Crystal	Space group	System	Functional	Remark	Result
In3Sc2P5	R-3m	-	MACE-MPA-0 (machine-learned potential)	-	ΔHf -0.50 eV atom⁻¹
Au4BSi	C2/m	-	HSE06	-	calculated band-gap energy 0.00 eV
AgCuHgSnTe4	I-4	+3% uniaxial strain along [100], other dimensions held	PBEsol0	doubtful: the run may have ended in a false, metastable or unconverged electronic or spin state	calculated band-gap energy 0.26 eV
Fe6InGa3Al2	Cm	-	PBEsol+DMFT	-	largest screened d-shell local moment in the paramagnetic phase 1.584 μ_B; largest instantaneous d-shell magnetic moment 2.150 μ_B; quasiparticle mass enhancement 4.254
MgZr4N5	Immm	+3% equibiaxial strain in (001)	vdW-DF-C09	-	calculated band-gap energy 0.00 eV
Sn2Cu5S7	C2	+2.4% equibiaxial strain in (100)	r2SCAN	-	first-shell Cu bond distance (max.) 2.339 Å; ε⊥ (normal to the (100) plane) -2.828 %
HfTi3Si4	Pmmm	under uniaxial strain of -2% in the [100] direction	r2SCAN	-	unit cell dimension a 3.623 Å; lattice parameter b 4.339 Å; lattice parameter c 7.682 Å; calculated density 5.975 g/cm³; average nearest-neighbor distance 2.621 Å; shortest Si–X distance (X in the first shell) 2.591 Å
chalcopyrite-type CuPN2	-	-	HSE06+BSE	-	power reflection coefficient at 589 nm 17.28 %; refractive index at 589 nm 2.423